Simulation summary

We ran PBEsol+DMFT on monoclinic As6Mg4NbSb [#8] and found that its largest lasting moment of a d shell in the paramagnet is 0.028 μB and its largest instantaneous moment of a d shell is 1.687 μB.
When cation-ordered orthorhombic N2TiZn is calculated with PBEsol+DMFT, the largest lasting moment of a d shell in the paramagnet is 0.000 μB and the largest instantaneous moment of a d shell is 1.314 μB.
We ran PBEsol+DMFT on tetragonal Al2CuRh3 [#123] and found that its largest lasting moment of a d shell in the paramagnet is 0.072 μB, its largest instantaneous moment of a d shell is 1.140 μB and its mass enhancement of the quasiparticles is 1.116.
We ran PBEsol+DMFT on a film with its surfaces parallel to the (110) planes of FeIr4Zn (about 8 Å thick, with osmium in place of the outermost iron) and found that its largest lasting moment of a d shell in the paramagnet is 0.968 μB, its largest instantaneous moment of a d shell is 2.067 μB and its mass enhancement of the quasiparticles is 1.213.
When monoclinic ordered Zr0.25Ti0.75Se3 [#8] is calculated with PBEsol+DMFT, the largest lasting moment of a d shell in the paramagnet is 0.000 μB and the largest instantaneous moment of a d shell is 1.509 μB.
When monoclinic O7Sc2V2 [#12] is calculated with PBEsol+DMFT, the largest lasting moment of a d shell in the paramagnet is 0.817 μB and the largest instantaneous moment of a d shell is 1.608 μB.
We ran PBEsol+DMFT on Pt substituting for Ni (next to 12 Ni) in CoNi7 [Fm-3m] (1 in 28) and found that its largest lasting moment of a d shell in the paramagnet is 1.504 μB and its largest instantaneous moment of a d shell is 1.831 μB.
We ran PBEsol+DMFT on Cr-site Pb in monoclinic Ca2CrO6Ta [#12] (1/4 substitution) (remark: not the ground state) and found that its largest lasting moment of a d shell in the paramagnet is 2.923 μB and its largest instantaneous moment of a d shell is 3.062 μB.
When monoclinic PtS3TeTi [#8] is calculated with PBEsol+DMFT, the largest lasting moment of a d shell in the paramagnet is 0.029 μB and the largest instantaneous moment of a d shell is 1.474 μB.
When a neutral Al-on-Co antisite (site 2 of 2) in hexagonal AlCo6Ta [#187] (periodic cell with 24 atoms) is calculated with PBEsol+DMFT, the largest lasting moment of a d shell in the paramagnet is 0.451 μB and the largest instantaneous moment of a d shell is 1.492 μB.
When Se-site As (next to 1 V and 2 Zr) in monoclinic Se4VZr [#10] (with 6.25% arsenic) is calculated with PBEsol+DMFT, the largest lasting moment of a d shell in the paramagnet is 1.191 μB and the largest instantaneous moment of a d shell is 2.082 μB.
When a 2D slab of monoclinic AsMnSe4 [#12] (2L) is calculated with PBEsol+DMFT, the largest lasting moment of a d shell in the paramagnet is 2.882 μB and the largest instantaneous moment of a d shell is 3.180 μB.
We ran PBEsol+DMFT on a neutral O monovacancy (next to 2 Al and 2 Ni) in orthorhombic Al2NiO4 [#74] (periodic cell with 28 atoms) and found that its largest lasting moment of a d shell in the paramagnet is 1.866 μB and its largest instantaneous moment of a d shell is 1.900 μB.
We ran PBEsol+DMFT on Zr4Ni4LiAg [P4/m] and found that its largest lasting moment of a d shell in the paramagnet is 0.034 μB, its largest instantaneous moment of a d shell is 1.036 μB and its mass enhancement of the quasiparticles is 1.068.
We ran PBEsol+DMFT on a neutral Mn-on-vanadium antisite in trigonal BaK2MnO8V2 [#164] (periodic cell with 28 atoms) and found that its largest lasting moment of a d shell in the paramagnet is 4.799 μB and its largest instantaneous moment of a d shell is 4.821 μB.
We ran PBEsol+DMFT on monoclinic BaCoO8S2 [#12] and found that its largest lasting moment of a d shell in the paramagnet is 2.876 μB and its largest instantaneous moment of a d shell is 2.898 μB.